{"compound": "Ru", "space_group": "P63/mmc", "system": "step running along the [0001] direction on the (10-10) facet, unreconstructed, one layer high", "method": "LDA on rescaled PBEsol geometries", "remark": "not checked against measurements; fitted to a few narrow terraces", "A in the step energy per length β(w) = β_0 + A/w² (w = terrace width) [meV Å]": 259}
{"compound": "Ta", "space_group": "Im-3m", "system": "step along [001] on the (110) surface, unreconstructed, one layer high", "method": "LDA on rescaled PBEsol geometries", "remark": "not checked against measurements; not resolved from the numerical error", "A in the step energy per length β(w) = β_0 + A/w² (w = terrace width) [meV Å]": 351}
{"compound": "Mo", "space_group": "Im-3m", "system": "step along [01-1] (that of faces tilted towards (111)) on the (211) surface, unreconstructed, one layer high", "method": "r²SCAN+rVV10 on rescaled PBEsol geometries", "remark": "not checked against measurements; not converged with the slab's thickness or the k-mesh; not resolved from the numerical error", "A in the step energy per length β(w) = β_0 + A/w² (w = terrace width) [meV Å]": -506}
{"compound": "NiAl", "space_group": "Pm-3m", "system": "ledge along [010] on the (100) surface terminated by the Al layer, unreconstructed, one layer high", "method": "PBEsol", "remark": "not checked against measurements; not converged with the slab's thickness or the k-mesh; fitted to a few narrow terraces", "A in the step energy per length β(w) = β_0 + A/w² (w = terrace width) [meV Å]": 731}
{"compound": "Al", "space_group": "Fm-3m", "system": "step running along the [010] direction on the (100) facet, unreconstructed, one layer high", "method": "r²SCAN+rVV10 on rescaled PBEsol geometries", "remark": "not checked against measurements; not converged with the slab's thickness or the k-mesh; not resolved from the numerical error", "A in the step energy per length β(w) = β_0 + A/w² (w = terrace width) [meV Å]": -289}
{"compound": "Ir", "space_group": "Fm-3m", "system": "A step (close-packed, with a square microfacet) on the (111) surface, unreconstructed, one layer high", "method": "RPBE on rescaled PBEsol geometries", "remark": "not checked against measurements; not resolved from the numerical error", "A in the step energy per length β(w) = β_0 + A/w² (w = terrace width) [meV Å]": 269}
{"compound": "Rh", "space_group": "Fm-3m", "system": "B-steps, running along a close-packed direction with triangular microfacets, on the (111) surface, unreconstructed, one layer high", "method": "RPBE on rescaled PBEsol geometries", "remark": "not checked against measurements; not resolved from the numerical error", "A in the step energy per length β(w) = β_0 + A/w² (w = terrace width) [meV Å]": 161}
{"compound": "Cu", "space_group": "Fm-3m", "system": "step running along the [010] direction on the (100) facet, unreconstructed, one layer high", "method": "PBEsol", "remark": "not checked against measurements; not resolved from the numerical error", "A in the step energy per length β(w) = β_0 + A/w² (w = terrace width) [meV Å]": 122}
{"compound": "W", "space_group": "Im-3m", "system": "step running along the [1-10] direction on the (110) facet, unreconstructed, one layer high", "method": "r²SCAN+rVV10 on rescaled PBEsol geometries", "remark": "not checked against measurements; not resolved from the numerical error", "A in the step energy per length β(w) = β_0 + A/w² (w = terrace width) [meV Å]": -174}